Simulation summary

Task: estimate the HSE06+D3 result for HgI in P63/mmc.
Answer: total magnetic moment per atom 0.00 μB/atom

Q: What does r²SCAN+rVV10 give for P4S6 in F-43m?
A: The total magnetic moment per atom is 0.00 μB/atom.

Q: What does DFT-r2SCAN give for MoReGe3As in Cm?
A: The total magnetic moment per atom is 0.00 μB/atom.

Task: estimate the DFT-HSE06 result for AlBO3 in Cc.
Answer: total magnetic moment per atom 0.00 μB/atom